[LAK on r²SCAN geometries] gallium zinc oxide (amorphous, 5 Ga per 1 Zn), O atom (bonded to 2 Ga and 1 Zn at 1.80 to 2.11 Å), defect-free, melt-quenched sample 7 (remark: such values missed their lab check; a learned potential made the glass): nuclear quadrupole coupling constant C_Q of ¹⁷O = 4.25 MHz
[r2SCAN] amorphous InGaZnO_x (In/Ga/Zn molar ratio 3/2/1), O atom (neighbours Ga at 1.93 Å (which has 4 O), Zn at 1.97 Å (4 O), Ga at 2.00 Å (4 O), In at 2.21 Å (5 O); 2.47 Å from the defect) at an O vacancy (charge +2; the missing O was bonded to 2 In, 1 Ga and 1 Zn; nearest metals Ga at 2.0 Å, In at 2.1 Å, Zn at 2.2 Å, In at 2.2 Å and In at 3.4 Å) (remark: such values missed their lab check; a learned potential made the glass): nuclear quadrupole coupling constant C_Q of ¹⁷O = 1.82 MHz, quadrupolar asymmetry = 0.73
[HSE06 on r²SCAN geometries] amorphous InGaZnO_x (In/Ga/Zn molar ratio 1/3/6), O atom (bonded to 2 Ga and 2 Zn; 2.53 Å from the defect) at an O vacancy (charge +2; the missing O was bonded to 1 Ga and 2 Zn; nearest metals Zn at 1.8 Å, Ga at 2.4 Å, Zn at 2.5 Å, Zn at 2.7 Å and Ga at 2.8 Å) (remark: such values missed their lab check; a learned potential made the glass; includes a lasting rearrangement of the glass): nuclear quadrupole coupling constant C_Q of ¹⁷O = 2.54 MHz
[HSE06 on r²SCAN geometries] gallium zinc oxide (amorphous, 1 Ga per 1 Zn), O atom (neighbours Zn at 1.94 Å (which has 4 O), Ga at 1.98 Å (6 O), Zn at 2.07 Å (5 O), Ga at 2.11 Å (5 O); 2.52 Å from the defect) at interstitial H (charge -1; as H on metal; nearest metals Ga at 1.6 Å, Zn at 2.1 Å, Ga at 2.9 Å, Zn at 3.0 Å and Zn at 3.3 Å) (remark: such values missed their lab check; a learned potential made the glass; usually not the lowest form at this charge): nuclear quadrupole coupling constant C_Q of ¹⁷O = 2.60 MHz, quadrupolar asymmetry = 0.28
[LAK on r²SCAN geometries] amorphous InGaZnO_x (In/Ga/Zn molar ratio 4/1/1), O atom (bonded to 3 In and 1 Zn at 2.08 to 2.27 Å), defect-free, melt-quenched sample 5 (remark: such values missed their lab check; a learned potential made the glass): nuclear quadrupole coupling constant C_Q of ¹⁷O = -2.14 MHz
[r²SCAN with semicore states] indium gallium oxide (amorphous, 3 In per 1 Ga), O atom (bonded to 3 In and 1 Ga at 1.98 to 2.22 Å), defect-free, melt-quenched sample 8 (remark: such values missed their lab check; a learned potential made the glass): nuclear quadrupole coupling constant C_Q of ¹⁷O = 2.85 MHz
[r2SCAN] amorphous InGaZnO_x (In/Ga/Zn molar ratio 2/3/1), O atom (bonded to 3 In and 1 Zn; 3.06 Å from the defect) at an O vacancy holding one H (charge -1; as H on metal; the missing O was bonded to 1 In and 2 Ga; nearest metals In at 1.8 Å, Ga at 1.8 Å, Ga at 2.4 Å, Zn at 2.8 Å and In at 2.9 Å) (remark: such values missed their lab check; a learned potential made the glass; metals trap two of the electrons, and in HSE06 such forms are almost never as stable as charge +1): nuclear quadrupole coupling constant C_Q of ¹⁷O = -1.55 MHz, quadrupolar asymmetry = 0.75
[LAK on r²SCAN geometries] amorphous Ga₂O₃ (a-Ga₂O₃), O atom (bonded to 3 Ga at 1.85 to 2.00 Å) (the lower in coupling of 2 such), defect-free, melt-quenched sample 5 (remark: such values missed their lab check; a learned potential made the glass): nuclear quadrupole coupling constant C_Q of ¹⁷O = 4.72 MHz